β-Si3N4(0001) with 6.0 OH and 6.0 NH per nm², N atom (in C16H40N4Ta, which has no bond to the surface; bonded to H, 2 C and Ta; donating an H bond to O) of reacted Ta(NtBu)(NEt2)3 (turned into C16H40N4Ta (with H from the slab, with no bond to the surface)), coverage 0.67 per nm² / r2SCAN ΔSCF on r2SCAN+rVV10 geometries (remark: not checked against measurements; the surface is metastable, as it has a lower form; other products may be lower) / N 1s core-level shift relative to N bonded to 2 C and Ta in gas-phase Ta(NtBu)(NEt2)3 2.43 eV / initial-state part of the N 1s shift (relative to N bonded to 2 C and Ta in gaseous Ta(NtBu)(NEt2)3) 2.85 eV / final-state (screening) part of the N 1s shift (relative to N bonded to 2 C and Ta in gaseous Ta(NtBu)(NEt2)3) -0.42 eV
Al1 C1 V2 in P6₃/mmc, no. 194, diffusion of interstitial In / optB86b-vdW on r2SCAN geometries (remark: not checked against measurements) / barrier to migration parallel to the (001) plane 0.96 eV / upper limit on the migration energy for diffusion in all three dimensions 8.39 eV / solution energy at the highest saddle point, relative to bulk In 5.17 eV / energy cost of the true interstitial over the most stable form, where it replaces a host atom on its site 0.92 eV / direct interstitial hopping barrier (no intermediate substitutional configuration) 7.70 eV
low-cristobalite SiO₂(101) carrying 4.9 single (Q³) SiOH groups per 100 Å², reaction Zn-O-H* + InMe3 → Zn-O-InMe2* + CH4 (next cycle's ligand exchange; following O-H* + ZnMe2 → O-ZnMe* + CH4 and then O-ZnMe* + H2O → O-Zn(OH)* + CH4; the grafted Zn is bonded to one O and one OH of the surface), periodic cell with a 1.63 nm² cross section / r2SCAN+rVV10 (remark: charges from the smooth valence density) / transition-state Bader charge of the reacting oxygen atom -1.25 e / transition-state Bader charge of the reacting hydrogen atom 0.49 e / transition-state Bader charge of the reacting indium atom 1.34 e / transition-state Bader charge of the reacting carbon atom -0.37 e
chromium adatom on free-standing single-layer 1T-HfS₂ / r2SCAN+rVV10 / most stable charge state for EF at midgap 1 e
amorphous In-Ga-Zn-O (In:Ga:Zn = 2:1:3), In atom (neighbours O at 2.08, 2.10, 2.15, 2.23, 2.25 and 2.43 Å; nearest metal Zn at 2.83 Å; 2.58 Å from the defect) at interstitial H (charge +1; as a hydroxyl; nearest metals In at 2.6 Å, Ga at 2.6 Å, In at 2.7 Å, In at 3.1 Å and In at 3.2 Å) / HSE06 on r2SCAN geometries (remark: such values missed their lab check, which had only other elements; a learned potential made the glass; includes a lasting rearrangement of the glass) / ¹¹⁵In nuclear quadrupole coupling constant (C_Q) 265 MHz / asymmetry parameter η of the electric field gradient tensor 0.59
amorphous In-Ga-Zn oxide (In:Ga:Zn = 2:1:1), In atom (bonded to 4 O and 1 H; to 6 O without the defect; 1.97 Å from the defect) at an O vacancy holding two H (charge 0; as two H on metals; the missing O was bonded to 1 In, 2 Ga and 1 Zn; nearest metals Ga at 1.7 Å, Zn at 1.8 Å, In at 2.2 Å, Ga at 3.1 Å and In at 3.7 Å) / r²SCAN (remark: not checked against measurements; a learned potential made the glass; with the core hole its sign may differ) / In 1s XPS binding energy shift (initial-state approximation) referenced to the mean of all In sites in the defect-free film 0.39 eV / change in the atom's initial-state In 1s binding energy on introducing the defect 0.14 eV
free-standing (011) slab of polar orthorhombic (Pca21) ZrO₂ with 8 cation layers, polar c axis, -1.5% in-plane biaxial strain, unpassivated / r2SCAN+rVV10 (remark: not checked against measurements) / energy of the corresponding bulk at the same strain with respect to unstrained monoclinic (P21/c) bulk 52.6 meV per cation
Si vacancy containing 4 H atoms close to the interface between Si₂N₂O and the underlying Si(001), 3.5 angstroms inside the silicon from interface 1 / r²SCAN (remark: one site in one model; shallow levels aren't counted) / Fermi-level-independent charge state within the band gap of Si 0.00 e
N1 W1 in Pm3̄m, no. 221, O trapped at a vacancy of W, 3 W neighboring O, with off-lattice displacement of host N / r²SCAN / partial charge on oxygen from Bader analysis -1.16 e / Bader atomic volume of oxygen 11.3 Å3
the aqueous cleavage of the Ga-P bond of GaCl2(H2O)-PH2 (a cluster model of GaP) by H3PO4, 3 further explicit waters, etchant at 1 mol/L, a path on which the metal first binds the new group / LC-ωPBE-D3(BJ)/SMD//B3LYP-D4 (remark: this method missed its lab check; in ωB97M-V/SMD it lies below a neighboring minimum, so is no barrier from that side; includes the metal's uptake of water; the metal may hold too few waters) / free energy at 25 °C of the third activated complex (cleavage of the Ga-P bond) with the separated reactants taken as zero -11.8 kJ mol⁻¹
elementary step WF₆* → WF₅* + F* on the Si termination of tetragonal WSi₂(112) at 18.5 nm⁻² W precoverage, simulation cell of 1.24 nm² in the surface plane / r2SCAN+rVV10//rev-vdW-DF2 (remark: the same calculation in rev-vdW-DF2 missed its lab check on clean surfaces' barriers; an adsorbed state may be short-lived; it may split as it lands; the layer is metastable; only an estimate, as no saddle converged) / activation barrier relative to the adsorbed reactant 0.05 eV
SiH3CH3 adsorbed on Si-terminated Mo3Si(110) precovered with 7.4 Br per nm², 1.35 nm² cell / r2SCAN+rVV10//rev-vdW-DF2 (remark: a rough estimate, and no saddle) / barrier to passage of the molecule through the surface layer, measured from the gas phase 0.74 eV